Computed values

Compound	Symmetry	Case	Functional	Remark	Result
ε-indium monoselenide	-	conduction electrons	HSE06+SOC	-	Seebeck coefficient α for a doping density of 1e+18/cm³ at 600 K -321 μV K⁻¹; Seebeck coefficient α for a doping density of 1e+19/cm³ at 600 K -144 μV K⁻¹; Seebeck coefficient α for a doping density of 1e+20/cm³ at 600 K -45 μV K⁻¹
Ba2Lu2O5	#46	conduction electrons	HSE06+SOC	-	Seebeck coefficient α for a doping density of 1e+18/cm³ at 600 K -500 μV K⁻¹; Seebeck coefficient α for a doping density of 1e+19/cm³ at 600 K -304 μV K⁻¹; Seebeck coefficient α for a doping density of 1e+20/cm³ at 600 K -129 μV K⁻¹
tantala	#59	hole carriers	HSE06+SOC	-	Seebeck coefficient α for a doping density of 1e+18/cm³ at 600 K 745 μV K⁻¹; Seebeck coefficient α for a doping density of 1e+19/cm³ at 600 K 547 μV K⁻¹; Seebeck coefficient α for a doping density of 1e+20/cm³ at 600 K 350 μV K⁻¹; Seebeck coefficient α for a doping density of 1e+21/cm³ at 600 K 165 μV K⁻¹
MgCd2S3	#44	conduction electrons	HSE06+SOC	-	Seebeck coefficient α for a doping density of 1e+18/cm³ at 600 K -388 μV K⁻¹; Seebeck coefficient α for a doping density of 1e+19/cm³ at 600 K -199 μV K⁻¹; Seebeck coefficient α for a doping density of 1e+20/cm³ at 600 K -64 μV K⁻¹
PtSnS4	#12	conduction electrons	HSE06+SOC	-	Seebeck coefficient α for a doping density of 1e+18/cm³ at 600 K -726 μV K⁻¹; Seebeck coefficient α for a doping density of 1e+19/cm³ at 600 K -528 μV K⁻¹; Seebeck coefficient α for a doping density of 1e+20/cm³ at 600 K -333 μV K⁻¹; Seebeck coefficient α for a doping density of 1e+21/cm³ at 600 K -154 μV K⁻¹
Ca3LaRhO6	#167	hole carriers	HSE06+SOC	-	Seebeck coefficient α for a doping density of 1e+18/cm³ at 600 K 772 μV K⁻¹; Seebeck coefficient α for a doping density of 1e+19/cm³ at 600 K 573 μV K⁻¹; Seebeck coefficient α for a doping density of 1e+20/cm³ at 600 K 375 μV K⁻¹; Seebeck coefficient α for a doping density of 1e+21/cm³ at 600 K 177 μV K⁻¹
BYF	#12	hole carriers	HSE06+SOC	The holes are so heavy that they may hop rather than move in bands, which the calculation assumes	Seebeck coefficient α for a doping density of 1e+18/cm³ at 600 K 819 μV K⁻¹; Seebeck coefficient α for a doping density of 1e+19/cm³ at 600 K 621 μV K⁻¹; Seebeck coefficient α for a doping density of 1e+20/cm³ at 600 K 423 μV K⁻¹; Seebeck coefficient α for a doping density of 1e+21/cm³ at 600 K 224 μV K⁻¹
Ag2TeSe2S	#9	hole carriers	HSE06+SOC	-	Seebeck coefficient α for a doping density of 1e+18/cm³ at 600 K 633 μV K⁻¹; Seebeck coefficient α for a doping density of 1e+19/cm³ at 600 K 436 μV K⁻¹; Seebeck coefficient α for a doping density of 1e+20/cm³ at 600 K 246 μV K⁻¹; Seebeck coefficient α for a doping density of 1e+21/cm³ at 600 K 95 μV K⁻¹
niobium dioxide	#88	hole carriers	r²SCAN+SOC	The undoped crystal's own electrons and holes change the coefficient by 10 μV/K or more up to 10¹⁹ per cm³ at 600 K and up to 10²⁰ at 900 K, and the second set's often at heavier doping and lower temperature too. Those values, of which some even have their sign reversed, hang on the gap, and on giving electrons and holes the same relaxation time. r2SCAN usually makes a gap too narrow. HSE06 gives these bands a gap of 1.27 eV	Seebeck coefficient α for a doping density of 1e+18/cm³ at 600 K -320 μV K⁻¹; Seebeck coefficient α for a doping density of 1e+19/cm³ at 600 K 183 μV K⁻¹; Seebeck coefficient α for a doping density of 1e+20/cm³ at 600 K 396 μV K⁻¹; Seebeck coefficient α for a doping density of 1e+21/cm³ at 600 K 208 μV K⁻¹
CdAsP	I212121	electrons	HSE06+SOC	-	Seebeck coefficient α for a doping density of 1e+18/cm³ at 600 K -479 μV K⁻¹; Seebeck coefficient α for a doping density of 1e+19/cm³ at 600 K -286 μV K⁻¹; Seebeck coefficient α for a doping density of 1e+20/cm³ at 600 K -126 μV K⁻¹
HfZrSeS5	#6	conduction electrons	HSE06+SOC	-	Seebeck coefficient α for a doping density of 1e+18/cm³ at 600 K -632 μV K⁻¹; Seebeck coefficient α for a doping density of 1e+19/cm³ at 600 K -434 μV K⁻¹; Seebeck coefficient α for a doping density of 1e+20/cm³ at 600 K -244 μV K⁻¹; Seebeck coefficient α for a doping density of 1e+21/cm³ at 600 K -88 μV K⁻¹
Tl2SiSe3	#2	hole carriers	r²SCAN+SOC	-	Seebeck coefficient α for a doping density of 1e+18/cm³ at 600 K 655 μV K⁻¹; Seebeck coefficient α for a doping density of 1e+19/cm³ at 600 K 457 μV K⁻¹; Seebeck coefficient α for a doping density of 1e+20/cm³ at 600 K 265 μV K⁻¹; Seebeck coefficient α for a doping density of 1e+21/cm³ at 600 K 99 μV K⁻¹